{"formula": "CaSnAs2O8", "sg": "C2/m", "case": "neutral Ca vacancy, 48-atom cell", "xc": "DFT (r2SCAN)", "net spin moment of the cell [μB]": 2, "largest spin moment on one atom [μB]": 0.513}
{"formula": "In3P2As", "sg": "Pmm2", "case": "neutral In-on-As antisite, 24-atom cell", "xc": "DFT (PBEsol)", "remark": "doubtful", "net spin moment of the cell [μB]": 0.498, "largest spin moment on one atom [μB]": 0.067}
{"formula": "eulytine (Bi4Si3O12)", "case": "cadmium-for-bismuth substitution, 1 in every 8 substituted", "xc": "DFT (LDA)", "remark": "doubtful: the moment doesn't fit the electron count, so bands are partly filled on this k-mesh", "net spin moment of the cell [μB]": 0.600, "largest spin moment on one atom [μB]": 0.033}
{"formula": "Ca2SnO4", "sg": "Pbam, orthorhombic", "case": "manganese-for-calcium substitution, 1 in every 8 substituted", "xc": "LDA+U", "net spin moment of the cell [μB]": 5, "largest spin moment on one atom [μB]": 4.560}
{"formula": "In3Ga5P7As", "sg": "Pmm2", "case": "neutral In-on-P antisite (site 1 of 7), 32-atom cell", "xc": "DFT (PBEsol)", "remark": "doubtful", "net spin moment of the cell [μB]": 0.222, "largest spin moment on one atom [μB]": 0.027}
{"formula": "Ba2LaTaO6", "sg": "R-3", "case": "Sc substituting for Ba, 1 in 8", "xc": "r²SCAN+rVV10", "net spin moment of the cell [μB]": 1, "largest spin moment on one atom [μB]": 0.320}
{"formula": "V5S8", "sg": "C2/m, monoclinic", "case": "boron-for-sulfur substitution (site 2 of 3), 1 in every 16 substituted", "xc": "DFT (r2SCAN)", "remark": "doubtful: the moment doesn't fit the electron count, so bands are partly filled on this k-mesh", "net spin moment of the cell [μB]": 14.67, "largest spin moment on one atom [μB]": 1.924}
{"formula": "ScAgSnS4", "sg": "Imma", "case": "Bi substituting for Sn, 1 in 4", "xc": "DFT (LDA)", "remark": "doubtful", "net spin moment of the cell [μB]": 0.000, "largest spin moment on one atom [μB]": 0.000}
{"formula": "Mg2IrInO6", "sg": "R3, rhombohedral", "case": "neutral native iridium interstitial, cell size N_atoms = 40", "xc": "vdW-DF-cx", "remark": "not the ground state", "net spin moment of the cell [μB]": 3, "largest spin moment on one atom [μB]": 0.624}
{"formula": "low-pressure Mg3BN3", "case": "tungsten-for-magnesium substitution (3-fold site), 1 in every 24 substituted", "xc": "DFT (r2SCAN)", "remark": "doubtful: the moment doesn't fit the electron count, so bands are partly filled on this k-mesh", "net spin moment of the cell [μB]": 1, "largest spin moment on one atom [μB]": 0.540}
{"formula": "B-type Sc2O3", "sg": "C2/m", "case": "Ru substituting for Sc (site 2 of 3), 1 in 12", "xc": "DFT (r2SCAN)", "net spin moment of the cell [μB]": 1, "largest spin moment on one atom [μB]": 0.727}
{"formula": "M'-GdTaO4", "case": "potassium-for-gadolinium substitution, 1 in every 4 substituted", "xc": "DFT (r2SCAN)", "net spin moment of the cell [μB]": 19, "largest spin moment on one atom [μB]": 6.747}